Th2GeN2Se2 in R-3m; DFT-r2SCAN (remark: without LO-TO splitting); top zone-centre optical mode 510 cm^-1
Ba2PtTe in Fm-3m; r2SCAN+rVV10; volume 32.5 Å³ per atom
Mo2CuBe3 in R-3m; isotropic Eliashberg theory in PBEsol; isotropic Eliashberg Tc 0.7 K
InAlN2 in Pna21; DFT-r2SCAN; total (electronic + ionic) dielectric constant 10.2